bismuth phosphide Bi3P (R3m) / r2SCAN+rVV10 / interband imaginary permittivity ε″ at 3 eV 13 / interband imaginary permittivity ε″ at 5 eV 4.0
zirconium tin selenide ZrSnSe3 (Pnma) / r2SCAN+rVV10 / Zr 4d orbital occupancy per atom 2.6 / Sn 5s orbital occupancy per atom 1.8 / normalized first moment of the occupied Sn 5s projected density of states about the VBM -5.51 eV / Sn 5p orbital occupancy per atom 1.8 / Se 4p orbital occupancy per atom 4.5 / normalized first moment of the occupied Se 4p projected density of states about the VBM -2.58 eV
hafnium zirconium cobalt arsenide HfZr2Co4As4 (Pm) / r2SCAN / ρλ product along the least favorable axis 203 ×10⁻¹⁶ Ω m²
BaSrIn2Ge2 (P-3m1) / r2SCAN / mean atomic volume 30 Å³ per atom
sodium silver selenide NaAgSe (P4/nmm) / r2SCAN / incompressibility 40 GPa
InV4Se8 (F-43m) / r2SCAN / formation enthalpy -0.9 eV per atom
CdFeSnP3O12 (R3c) / r2SCAN+U / distance between the nearest phosphorus and oxygen atoms 1.51 Å / distance between the nearest iron and oxygen atoms 1.94 Å / distance between the nearest tin and oxygen atoms 1.99 Å / distance between the nearest cadmium and oxygen atoms 2.30 Å
cesium potassium iridium oxide Cs3K2IrO6 (C2/m) / r2SCAN / average Bader volume of Cs 31.3 Å3 / average Bader volume of K 19.3 Å3 / average Bader volume of Ir 10.6 Å3 / average Bader volume of O 15.1 Å3
CaSn4 intermetallic (Cmcm) / r2SCAN / computed E_gap with SO coupling 0.00 eV
Si2As2O7 (P-1) / r2SCAN+rVV10 / intralayer electron effective mass 3.1 m₀ / electron density-of-states effective mass 1.9 m₀ / conduction-band effective DOS at 300 K 6.5e+19 cm^-3 / CB1–CB2 separation 0.13 eV / hole effective mass 7.4 m₀ / in-plane hole mass 8.9 m₀
Ba3Ag2Al7 (R-3m) / r2SCAN / unscreened Drude plasma frequency ħω_p 4.20 eV / minimum unscreened ħω_p over polarizations 3.97 eV / lowest plasmon energy ħω_pl 11.05 eV / Q_LSP (−ε′/ε″) at 633 nm 0.23 / solar absorptance of an opaque sample 37 % / visible light transmission (VLT) through a 10 nm film 22 %
hafnium ruthenium gallium silicide Hf2Ru5GaSi2 (P4/mbm) / r2SCAN / ρλ product along the least favorable axis 45.6 ×10⁻¹⁶ Ω m²
Pd2PtZn5 (I4/mmm) / r2SCAN / distance between the nearest palladium and zinc atoms 2.63 Å / distance between the nearest platinum and zinc atoms 2.70 Å / NN Zn–Zn separation 2.70 Å
Sc4SiC2Bi (P-6m2) / r2SCAN / computed E_gap with SO coupling 0.00 eV
Sc4Ni2PdAg intermetallic (R-3m) / r2SCAN / width of the hyperbolic region 0.00 eV / absorptive part ε2 of the interband dielectric function averaged from 800 to 2500 nm 13
Mo2Co3Ga intermetallic (P63/mmc) / r2SCAN / ħω_p 3.31 eV / vF,rms 2.60 ×10⁵ m/s / ρλ 12.6 ×10⁻¹⁶ Ω m² / plasma frequency along the direction where it is lowest 3.00 eV / plasma frequency along the direction where it is highest 3.87 eV / electrical resistivity times electron mean free path (ρ·λ) for transport along the best axis 9.20 ×10⁻¹⁶ Ω m²